| Compound | Symmetry | Case | Functional | Remark | Result |
|---|---|---|---|---|---|
| gaseous ZnMe(StBu) | - | - | PBE0-D3(BJ) | - | μ 1.68 D; highest occupied molecular orbital eigenvalue, ε_HOMO -6.48 eV; computed E_gap (HOMO-LUMO) 5.96 eV; zero-point correction 416.8 kJ/mol; standard molar entropy at 298 K 436 J/(mol K); harmonic frequency of the mode with the highest IR intensity 3097 1/cm |
| Al | No. 225 | coherent twin boundary with (111) as the twin plane, εxx = εyy = −2%, with x and y in the plane | DFT-r2SCAN | rough | dilatation normal to the fault plane 0.02 Å |
| coherently strained In₀.₅Al₀.₅As on In₀.₅Ga₀.₅As(001) | - | mean line of the regular Al atoms inside the In0.5Al0.5As in a stack | r2SCAN ΔSCF on HSE06 geometries | one small model of the interface; the alloy is an ordered stand-in | E_VBM(In₀.₅Ga₀.₅As) − ECL(Al 2p), calibrated to one measured line 73.57 eV |
| unsupported w-AlN(10-10) film (P6_3mc, 6 cation layers) | - | 2×1 surface unit cell, area 31 Å², H₂O adsorbed on both sides, 4 on each | one-shot HSE06 on r2SCAN+rVV10 orbitals and geometries | not checked against measurements | 0 K formation energy E_form relative to wurtzite bulk (P63mc) and H₂O(g) -371.3 meV per cation |
| magnesium on the boron site in freestanding monolayer h-BN | - | - | DFT-HSE06 | the conduction band edge is a weakly bound state; such values missed their lab check | charge-state transition level (0/-) under the CBM 3.75 eV |
| Al₀.₇₅Sc₀.₂₅N (wurtzite), Gd content 12.5% of cation sites | - | zero stress, single Al₃₀Sc₁₂Gd₆N₄₈ SQS, homogeneous polarization switching via the nonpolar h-BN-like phase | HSE06 on r2SCAN+rVV10 geometries | not checked against measurements | polarisation switching barrier 134.0 meV per formula unit |
| polar orthorhombic (Pca21) ZrO2 with Gd on 6.25% of the cation sites, Si on 3.12% of the cation sites and compensating vacancies on 1.56% of the O sites | - | stress-free, one quasi-random Zr29Gd2SiO63 cell | DFT-HSE06 | not checked against measurements | unit-cell parameter a 5.276 Å; b-axis lattice parameter 5.082 Å; unit-cell parameter c 5.108 Å |
| post-reaction complex for the gas-phase ligand metathesis RhCl₃ + Al(C₂H₅)₃ → Rh(C₂H₅)Cl₂ + Al(C₂H₅)₂Cl | - | in the singlet electronic state | PW6B95-D3(BJ)//ωB97X-D3(BJ) | not checked against measurements; a ground state's spin is unsure | enthalpy relative to the separated reactants at 298 K -419.5 kJ/mol |
| amorphous phase of In-Ga-Zn-O with 3:1:1 cation stoichiometry | - | O atom (bonded to 2 In, 1 Ga and 1 Zn; 2.50 Å from the defect) at an O vacancy holding one H (charge -1; as H on metal; the missing O was bonded to 2 In and 2 Zn; nearest metals Zn at 2.0 Å, In at 2.3 Å, In at 2.4 Å, Ga at 2.5 Å and Zn at 2.6 Å) | HSE06 on r2SCAN geometries | such values missed their lab check; a learned potential made the glass; it may ionize in a larger cell; metals trap two of the electrons, and in HSE06 such forms are almost never as stable as charge +1; the sign means little, as η is near 1 | C_Q(¹⁷O) -3.76 MHz |
| reaction Hf(CH3)2(Cp)* → Hf(CH3)(Cp)* + CH3* on Si-terminated HfSi(210) (axes b < c < a) | - | - | harmonic transition-state theory on RPBE//rev-vdW-DF2 | - | log₁₀ of the forward rate constant kf (s⁻¹) at 200 °C 4.1; log₁₀ of the forward rate constant kf (s⁻¹) at 300 °C 5.6; log₁₀ of the forward rate constant kf (s⁻¹) at 400 °C 6.7; common logarithm of the rate constant of the back reaction in s⁻¹ per site, at 300 °C and unit coverages 8.8 |
| Sn atom dissolved interstitially in amorphous AlN | - | charge state q = +2, electron chemical potential at midgap, average over the cells' most stable sites | DD-PBE0 on r2SCAN geometries | not checked against measurements; a learned potential made the glass; the glass settled further in some cells | solution energy relative to a free Sn atom -0.55 eV |
| MoF₅ on Mo(110) | - | - | r2SCAN+rVV10//rev-vdW-DF2 | the same calculation in rev-vdW-DF2 missed its lab check on binding energies; some starts fell apart, so it may be short-lived | Gibbs free energy change on adsorption (harmonic) at 200 °C and 10 Pa -3.06 eV; Gibbs free energy change on adsorption (harmonic) at 300 °C and 10 Pa -2.76 eV; Gibbs free energy change on adsorption (harmonic) at 400 °C and 10 Pa -2.47 eV |
| reactant complex of the gas-phase reaction Hf(N(CH3)2)3Cp + Si(NH2)4 → Hf(NHSi(NH2)3)(N(CH3)2)3 + CpH | - | singlet; second reactant: a molecular model of an amino group; surface modeled: silicon nitride | PW6B95-D3(BJ)//ωB97X-D3(BJ) | not checked against measurements | enthalpy relative to the separated reactants at 298 K -30.1 kJ/mol |
| β-Si3N4(0001) with 6.0 F and 6.0 NH per nm² | - | band of the antisymmetric Si-N stretch of NH bonded to two Si (mixed with the bend of NH bonded to two Si; motion of the slab's own bonds; 9 modes per cell), slab model with a cell area of 1.5 nm² | r2SCAN+rVV10 | not checked against measurements | absolute IR intensity A per cell (E-field perpendicular to the surface) 25 km/mol |
| CTa₂ | No. 164 | Cu diffusion by exchange with a vacancy, substitutional on the Ta site, paired with V_Ta | RPBE on r2SCAN geometries | not checked against measurements; activation energies built on it missed their lab check | barrier to migration parallel to the (001) plane 3.10 eV; upper-bound activation energy for migration in three dimensions 3.39 eV; E_saddle,max (solute hops) − E_min (solute–vacancy pair) 2.96 eV |
| gas-phase ion-pair formation e⁻ + SiF4(PMe3) → SiF3(PMe3)⁺ + F⁻ + e⁻ | - | - | r2SCAN-D4//ωB97X-D3(BJ) | not checked against measurements | thermochemical threshold at 0 K 8.06 eV |
| surface-hydroxylated bixbyite-structured In₂O₃(111) bearing 3.4 bridge-bonded OH per nm² | - | surface In atom (bonded to 5 O; 1.3 Å below the surface's top heavy atom; one of 3 alike) | HSE06 ΔSCF on r2SCAN+rVV10 geometries | - | In 3d5/2 relative binding energy (substrate line set to zero) 0.22 eV |
| gaseous SnF(dmamp) | - | name: (1-dimethylamino-2-methyl-2-propoxo)fluorotin | B2GP-PLYP-D3(BJ)//ωB97X-D3(BJ) | not checked against measurements | vertical ionization energy 8.71 eV; adiabatic ionization potential 8.28 eV; adiabatic electron affinity (anion optimises to a rearranged structure) 0.09 eV; vertical detachment energy of the isomerized anion 1.08 eV |
| Al2O3 | - | recoiling Al atom, corundum structure, bonded to 6 O, 190-atom cell at 0 K, kicked about 3° off the line of one of its bonds, towards that neighbour, 3° from pointing at a bonded neighbour, 115° from the c axis, on a line that passes 0.1 Å from the O atom 1.9 Å ahead, one trajectory after a recoil of 39.1 eV | RPBE on r2SCAN geometries | not checked against measurements | stored energy of the relaxed damage 10.92 eV |
| CoSi | P213 | off-center S on Co's site | PBEsol + defect scattering theory | not checked against measurements; only the initial slope, as a whole at.% may add far less; may not be converged with the cell's size | residual resistivity per atomic percent in the dilute limit 1280 μΩ cm per at.% |
| the gas-phase dissociative electron attachment e⁻ + SiMe2(SiH3) → SiMe(SiH3)⁻ + CH3 | - | - | ωB97M-V//ωB97X-D3(BJ) | not checked against measurements | thermochemical threshold at 0 K 1.55 eV |
| isolated neutral Ne–Bi atom pair | - | lowest electronic state found, unrestricted calculation | scalar-relativistic r2SCAN | - | expectation value of the total spin-squared operator S² at r = 0.25 Å 0.75; expectation value of the total spin-squared operator S² at r = 0.3 Å 0.75; expectation value of the total spin-squared operator S² at r = 0.35 Å 0.76; expectation value of the total spin-squared operator S² at r = 0.4 Å 0.76; expectation value of the total spin-squared operator S² at r = 0.45 Å 0.76; expectation value of the total spin-squared operator S² at r = 0.5 Å 0.76 |
| bare monoclinic HfO2(-111) | - | ordered monolayer of the alcohol C10H5F17O (R-OH → RO* + H*, R = 1H,1H,2H,2H-perfluorodecyl, H* on a surface anion), 2.29 molecules per nm², 1 per cell | BEEF-vdW on rev-vdW-DF2 geometries | this kind of calculation missed its lab check; such changes were mostly too negative | WF shift vs. uncoated substrate (flat-band vacuum-level step) -1.14 eV |
| dicobalt hexacarbonyl tert-butylacetylene adsorbed on Ge(100)-(2×1), with one H on each dimer atom | - | associative (non-dissociative) adsorption at 0.78 nm⁻² | r2SCAN+rVV10 | not checked against measurements | binding energy to the surface (negative if bound) -0.65 eV |
| amorphous Ga-Zn-O with Ga:Zn = 1:5 | - | O atom (bonded to 1 Ga and 2 Zn; 1.59 Å from the defect) at interstitial H (charge -1; as a hydroxyl; nearest metals Zn at 2.2 Å, Ga at 2.3 Å, Zn at 2.5 Å, Zn at 2.6 Å and Zn at 2.7 Å) | DFT-r2SCAN | not checked against measurements; a learned potential made the glass; metals trap two of the electrons, and in HSE06 such forms are almost never as stable as charge +1; includes a lasting rearrangement of the glass; without the cell's charged background, about 0.2 eV higher per unit of positive charge; with the core hole its sign may differ | initial-state O 1s core-level shift (CLS) from the mean O binding energy in the defect-free film -0.22 eV; O 1s BE shift (initial state only, same atom, defective minus pristine) 0.27 eV |
| Si₃H₈ on Si-terminated tetragonal MoSi₂(112) at an initial Si adatom coverage of 16.9 × 10¹⁴ cm⁻² | - | periodic surface cell of 1.24 square nanometres | rev-vdW-DF2 | the surface itself rearranges; the layer rearranges into a lower form than its reference; the layer has a lower arrangement that the search missed | Bader charge on the adsorbate (net) -0.07 e; work function change upon adsorption, ΔΦ -0.04 eV; maximum harmonic vibrational wavenumber of the adsorbate 2154 1/cm |
| SiOCH, modeled as methylated amorphous SiO₂ with 2.8 Si-CH₃ and 1.4 OH per nm² | - | SiCl4 adsorbed, 1.45 nm² periodic slab model | transition-state theory on optB88-vdW//r2SCAN+rVV10 | not checked against measurements; one patch of a glass that a learned potential made; the slab may have a lower form | Arrhenius desorption activation energy of the intact molecule at 250 °C 0.51 eV; log10 of the rate constant for non-dissociative desorption in s⁻¹ at 150 °C 9.6; log10 of the rate constant for non-dissociative desorption in s⁻¹ at 250 °C 10.8; log10 of the rate constant for non-dissociative desorption in s⁻¹ at 350 °C 11.5; log10 of the rate constant for non-dissociative desorption in s⁻¹ at 450 °C 12.1 |
| single N-for-O substitution in amorphous-phase InGaZnO₄ | - | at an O site with original In–O bond lengths of 2.05, 2.06 and 2.12 Å | DFT-r2SCAN | a learned potential made the glass; not checked against measurements, and a related check on crystals missed; one site in one model; includes a lasting rearrangement of the glass | charge-state transition level (+/-) referenced to the VBM 0.53 eV |
| hydrolytic cleavage of the Ge-Ge bond of Ge(GeH₃)(OH)₂-GeH₃ in liquid water (cluster model for Ge) | - | +3 explicit H2O, pure H2O, associative | ωB97M-V/C-PCM//B3LYP-D4 | this method missed its lab check; the change with temperature is unreliable; ωB97M-V's barriers for Ge and SiGe are far above those from measured etch rates | log10 of the per-bond transition state theory rate in s⁻¹ at 80 °C in pure H2O -9.2; log10 of the per-bond transition state theory rate in s⁻¹ at 160 °C in pure H2O -6.7 |
| regular O atom near the a-HfO₂/a-In₂O₃ interface | - | 6.5 Å into the amorphous In2O3 from interface 2, total charge +1, reaction: O-H → H on another O, sought towards the channel's middle | HISS | one path at one site in one model; may include a change elsewhere in the stack; not checked against measurements | energy of the transition state relative to the final state 1.26 eV |
| acid attack by aqueous H₃O⁺ on the silicon nitride model cluster Si(NH₂)₂(OH)-NHSiH₃ with hydrolysis of its Si–N bond | - | plus 3 explicit H2O, etchant conc. 1 M, proceeding associatively | DLPNO-CCSD(T)/CBS//B3LYP-D4 plus ωB97M-V/SMD solvation | this method missed its lab check; the change with temperature is unreliable; probably overstates the barrier, as another protonated group would leave first; ωB97M-V's Si-N barriers are far below those from measured etch rates | log10 of the pseudo-first-order Eyring rate constant per bond in s⁻¹ at 80 °C and 1 mol/L etchant 2.4; log10 of the pseudo-first-order Eyring rate constant per bond in s⁻¹ at 160 °C and 1 mol/L etchant 4.1 |
| pristine (100) surface of TiN | - | reaction [C5H7O2]* + Ru(PhEt)(Et-chd) → [C5H7O2]Ru(PhEt)* + Et-chd (Ru(PhEt)(Et-chd) = (1-ethyl-1,4-cyclohexadiene)(ethylbenzene)ruthenium) at a full inhibitor layer of acetylacetone (enol) (bound by Hacac → C5H7O2* + ½ H2; 3.4 per nm²), less one molecule per cell,, 1.78 nm² periodic slab model | r2SCAN+rVV10 | not checked against measurements; a spectator ligand has slipped on or left its metal | energy of the separated products relative to the separated reactants 1.64 eV |